Calculated properties

Compound & Space group & Case & Method & Calculated band gap [eV] \\
\hline
Br$_{6}$CsLiRbRh & P3m1, #156 & -1.5% isotropic strain within the (11-20) plane & AM05 & 1.37 \\
Al$_{3}$Ge$_{2}$PdSr$_{3}$ & P-62m, #189 & lattice parameters set to Ca$_{3}$PdAl$_{3}$Ge$_{2}$ values & DFT (r2SCAN) & 0.00 \\